Computed values

At the DFT-PBE level, Ba2TiSnO6 (Pmm2) (+0.5% uniaxial strain along [001]) shows an energy relative to the unstrained cell of 0.106 meV/atom and a uniaxial stress, positive in tension of 0.681 GPa.
According to WC, SnF2 (P41212) (-1.6% uniaxial strain along [100]) (remark: doubtful: it includes the strain energy of another functional's geometry) has an energy relative to the unstrained cell of -0.754 meV/atom.
At the PET-OMat-S (machine-learned potential) level, trigonal S5SeZn6 (P3m1) (-1.5% equibiaxial strain in (0001)) shows an energy relative to the unstrained cell of 4.260 meV/atom and a mean in-plane stress, positive in tension of -2.242 GPa.
At the PET-OMAD-S (machine-learned potential) level, monoclinic PbSeSnTe (P21/m) (+2.4% equibiaxial strain in (100), other strain components zero) shows an energy relative to the unstrained cell of 9.807 meV/atom and a mean in-plane stress, positive in tension of 1.917 GPa.
At the DFT-r2SCAN level, monoclinic C3Ge3Si4Sn2 (Cm) (+1.2% equibiaxial strain in (010)) shows an energy relative to the unstrained cell of 3.623 meV/atom and a mean in-plane stress, positive in tension of 2.834 GPa.
According to SevenNet-0 (machine-learned potential), Pd3Ni5 (Pm) (+2.4% biaxial strain in the (001) plane) has an energy relative to the unstrained cell of 12.46 meV/atom and a mean in-plane stress, positive in tension of 6.512 GPa.
At the rSCAN level, MgCu2Se2 (P-4m2) (+1% uniaxial strain along [100], other dimensions held) shows an energy relative to the unstrained cell of 0.577 meV/atom and a uniaxial stress, positive in tension of 0.940 GPa.
According to DFT-r2SCAN, AlH3 (R-3c) (-0.75% biaxial strain in the (10-10) plane) has an energy relative to the unstrained cell of 0.411 meV/atom and a mean in-plane stress, positive in tension of -0.970 GPa.
At the PET-MAD-S 1.6 (machine-learned potential) level, monoclinic HfPt3Si4 (Pm) (uniaxial [100] strain of +2.4%) shows an energy relative to the unstrained cell of 4.343 meV/atom and a uniaxial stress, positive in tension of 3.505 GPa.
According to PET-OMat-S (machine-learned potential), orthorhombic Si4Ta2TiV (Pmm2) (applied [010]–[001] shear of +4.5%) has an energy relative to the unstrained cell of 9.970 meV/atom and a shear stress of 4.819 GPa.
According to DFT-r2SCAN, orthorhombic Al2AsGaSb2 (Imm2) (+1% equibiaxial strain in (001)) has an energy relative to the unstrained cell of 1.578 meV/atom and a mean in-plane stress, positive in tension of 0.937 GPa.
At the DFT-PBE level, beta-NaFeO2-type zinc germanium nitride (+1.2% equibiaxial strain in (001)) shows an energy relative to the unstrained cell of 3.629 meV/atom and a mean in-plane stress, positive in tension of 4.205 GPa.
According to MACE-MPA-0 (machine-learned potential), monoclinic C3GeSi4 (Cm) (uniaxial [100] strain of -4.5%) has an energy relative to the unstrained cell of 16.99 meV/atom and a uniaxial stress, positive in tension of -9.245 GPa.
According to PET-OMat-S (machine-learned potential), WTeMo2O12 (P4) (-1.5% biaxial strain in the (100) plane) has an energy relative to the unstrained cell of 5.599 meV/atom and a mean in-plane stress, positive in tension of -4.516 GPa.
At the DFT-PBE level, CuAu-ordered GaP0.5As0.5 (-0.5% equibiaxial strain in (001)) shows an energy relative to the unstrained cell of 0.496 meV/atom and a mean in-plane stress, positive in tension of -0.611 GPa.
At the EAM (force field) level, cubic iron monoaluminide (FeAl) (Pm-3m) (-0.8% equibiaxial strain in (001)) shows an energy relative to the unstrained cell of 0.449 meV/atom and a mean in-plane stress, positive in tension of -0.649 GPa.
According to MACE-MPA-0 (machine-learned potential), monoclinic Ge5Si7 (Cm) (+1% equibiaxial strain in (001), other strain components zero) has an energy relative to the unstrained cell of 2.397 meV/atom and a mean in-plane stress, positive in tension of 1.737 GPa.
At the PET-OMat-S (machine-learned potential) level, hexagonal Co3GaNbTa (P-6m2) (uniaxial [0001] strain of -2.4%) shows an energy relative to the unstrained cell of 6.049 meV/atom and a uniaxial stress, positive in tension of -6.169 GPa.
According to PET-MAD-S 1.6 (machine-learned potential), monoclinic AlCoNa2O4 (C2/m) (uniaxial [001] strain of -0.8%) has an energy relative to the unstrained cell of 0.534 meV/atom and a uniaxial stress, positive in tension of -2.334 GPa.
At the DFT-PBEsol level, orthorhombic ordered In0.75Ga0.25Te0.875S0.125 (Amm2) (uniaxial [100] strain of -1%) shows an energy relative to the unstrained cell of 0.578 meV/atom and a uniaxial stress, positive in tension of -0.647 GPa.
At the DFT-PBEsol level, monoclinic ordered In0.4Ga0.6As (C2) (uniaxial [100] strain of -1.2%) shows an energy relative to the unstrained cell of 0.923 meV/atom and a uniaxial stress, positive in tension of -0.942 GPa.
At the PET-OMAD-S (machine-learned potential) level, orthorhombic CoSiW (Amm2) (uniaxial [010] strain of -0.8%) shows an energy relative to the unstrained cell of 0.860 meV/atom and a uniaxial stress, positive in tension of -2.886 GPa.
According to DFT-PBEsol, cristobalite-type boron arsenate (+1% equibiaxial strain in (110)) has an energy relative to the unstrained cell of 0.618 meV/atom and a mean in-plane stress, positive in tension of 1.201 GPa.
At the SevenNet-l3i5 (machine-learned potential) level, rhombohedral CdO3P (R3) (uniaxial [0001] strain of -1.2%) shows an energy relative to the unstrained cell of 0.217 meV/atom and a uniaxial stress, positive in tension of -0.329 GPa.